Within GGA-PBEsol, Ba₂AuSb (Amm2, no. 38) is found to have an atomic volume of 35.0 Å3/atom. Within r²SCAN, anti-ThCr2Si2-type La₂BiO₂ (+1.12% [001]/[100] shear strain) is found to have a lowest Γ-point phonon frequency excluding acoustic modes (imaginary reported as negative) of 59.06 cm^-1. Ba₄Zr₃PbO₁₂ (Im3̄m, no. 229) was studied in r²SCAN (remark: doubtful), where its direction-averaged hole mass mh (harmonic mean) equals 1.286 m_e. CuAl2-type In₂Cu was studied in HSE, where its lowest Γ-point phonon frequency excluding acoustic modes (imaginary reported as negative) equals 68.48 cm^-1. Within PET-OMat-S (machine-learned potential), AcSCl (F4̄3m, no. 216) ((111) biaxial strain, ε = -1%) (remark: without LO-TO splitting) is found to have a maximum zone-center phonon frequency (no LO-TO splitting) of 214 cm^-1. Within r²SCAN, FeNi₃Al₄ (P4/mmm, no. 123) ((100) biaxial strain, ε = -2.4%) is found to have a calculated E_gap of 0.00 eV. rhombohedral perovskite BiAlO₃ ((112̄0) biaxial strain, ε = +1.6%) was studied in GGA-PBEsol (remark: without LO-TO splitting), where its maximum zone-center phonon frequency (no LO-TO splitting) equals 703 cm^-1. Within HSE, CsBeBrCl₂ (Cc, no. 9) (remark: doubtful: it includes the strain energy of another functional's geometry) is found to have an enthalpy of mixing ΔH_mix from the Cmc21 end members CsBeCl₃ and CsBeBr₃ of -0.246 meV atom⁻¹. Within PET-OMat-S (machine-learned potential), CSi₃Ge₄ (P3m1, no. 156) is found to have an atomic volume of 19.5 Å3/atom. Within HISS, RbSnInBr₄Cl₂ (C2, no. 5) (remark: doubtful: the cell and its end members may not have kept one structure) is found to have an enthalpy of mixing ΔH_mix from the P312 end members RbSnInCl₆ and RbSnInBr₆ of 0.540 meV atom⁻¹. Mo₂C (P3̄1m, no. 162) was studied in GGA-PBEsol, where its density of electronic states g(E) within roughly 0.2 eV on either side of the Fermi level equals 0.641 states/eV per atom. La₃GaO (Pm3̄m, no. 221) (at the lattice parameters of La₃AlO) was studied in HSE, where its calculated E_gap equals 0.00 eV.